First-principles data

r²SCAN predicts that NASICON-type NaTi2(PO4)3 has a field gradient Vzz (Na) of -1.07 ×10²¹ V/m², a field gradient's asymmetry (Na) of 0.00, a quadrupole coupling size (Na) of 2.69 MHz, a highest NQR line (Na) of 1.35 MHz, a field gradient Vzz (Ti) of -0.006 ×10²¹ V/m² and a field gradient's asymmetry (Ti) of 0.00.
r2SCAN+rVV10 gives C8H11N9O5 in P2_1/m a mean electron mass of 3.20 electron masses.
r2SCAN+rVV10 predicts that C18H22Cl4N10O3Re2 in C2/m has an energy above hull of 286 meV/atom, a cohesive energy of 4.73 eV/atom, a density of 2.32 g/cm³ and a formation energy with spin-orbit coupling of -0.189 eV/atom.
r²SCAN gives BaZnP14 in Pnma a mean Bader charge (Ba) of 1.43 e, a mean Bader charge (Zn) of 0.67 e and a mean Bader charge (P) of -0.15 e.
r²SCAN predicts that Ti2Nb4Mo3 in P-3m1 has a field gradient Vzz (Ti) of -0.31 ×10²¹ V/m², a field gradient's asymmetry (Ti) of 0.00, a quadrupole coupling size (Ti) of 1.84 MHz and a highest NQR line (Ti) of 0.395 MHz.
r²SCAN gives Zr2Cu in I4/mcm a permittivity at 633 nm (ε1) of -9.9 and a permittivity at 633 nm (ε2) of 19.
r2SCAN+rVV10 predicts that Ba2NiBiN in P4/mmm has a volume of 26.2 Å³ per atom.
r²SCAN predicts that Y3Pt2AuIn3 in P-62m has an electrons per atom (filled shells, In 5s) of 1.2, a band centre from the Fermi level (filled shells, In 5s) of -5.93 eV, an electrons per atom (filled shells, In 5p) of 2.3 and a band centre from the Fermi level (filled shells, In 5p) of -2.65 eV.